Ag2TeSeS2 (Cc)
functional: r2SCAN
modulus of elasticity in shear: 11.7 GPa
tensile modulus: 30.9 GPa
Poisson's ratio: 0.32
mass per unit volume: 5.50 g cm⁻³
incompressibility K: 24.4 GPa
universal anisotropy index A^U: 2.2